Computed values

Crystal	Case	Method	Volume [Å³/atom]
natisite-type Li2TiSiO5	+0.75% (001) biaxial strain	PET-OMat-S (machine-learned potential)	10